Calculated properties

Task: estimate the DFT (LDA) result for a sheet of HfSnSe4 [C2/m] (1 layer).
Answer: electronic DOS in a window of about ±0.2 eV centered on the Fermi energy 0.209 states/eV per atom

Task: estimate the DFT-PBEsol result for a (10-10)-oriented surface of Ti3CN2 [No. 164] (film thickness 5.2 Å) (remark: doubtful: the average over energy may be far from the value at the Fermi level itself, and can even change the other way).
Answer: electronic DOS in a window of about ±0.2 eV centered on the Fermi energy 0.489 states/eV per atom

Q: What does PBE+D3 give for the (001) surface of Sr2CuO3 [Immm] (6.4 Å film) (remark: doubtful)?
A: The electronic DOS in a window of about ±0.2 eV centered on the Fermi energy is 0.115 states/eV per atom.

Q: What does LDA (VWN) give for the (110) surface of γ-TiAl [P4/mmm] (8.0 Å film)?
A: The electronic DOS in a window of about ±0.2 eV centered on the Fermi energy is 1.116 states/eV per atom.